Calculated properties

| crystal | space group | case | method | remark | result | measured |
|---|---|---|---|---|---|---|
| HgCdSeTe | P-4m2, #115 | - | SOGGA | - | cell volume per atom 31 Å3/atom | - |
| bct elemental tin | I4/mmm, #139 | - | DFT-LDA | - | compression modulus 57 GPa | bulk modulus = 56.65 GPa (body-centered tetragonal, high-pressure phase, extrapolated to zero pressure, diamond anvil XRD) |
| C28H14F2N4 | P-1, #2 | - | rVV10 | - | cell volume per atom 11 Å3/atom | - |
| Y2FeO4 | I4/mmm, #139 | - | WC | - | magnetization M 0.4 Bohr magnetons per atom | - |
| Ag5Au2 | C2/m, #12 | under biaxial strain of +1% in the (100) plane | GGA-PBEsol | - | cell volume per atom 17 Å3/atom | - |
| Zr7Mo | I4/mmm, #139 | - | PET-OMat-S (machine-learned potential) | without LO-TO splitting | highest optical phonon frequency at Γ 183 cm-1 | - |
| Ca3MgGe6 | Pm, #6 | - | r²SCAN | - | density ρ 3.632 g/cm3; average nearest-neighbour interatomic distance 2.636 Å; a-axis lattice constant 6.719 Å; length of lattice vector b 4.299 Å; lattice constant c 9.187 Å; lattice angle β of the conventional cell 91.19 degrees | - |
| CsNaVF2Br4 | I-4m2 | - | SevenNet-0 (machine-learned potential) | without LO-TO splitting | highest optical phonon frequency at Γ 634 cm-1 | - |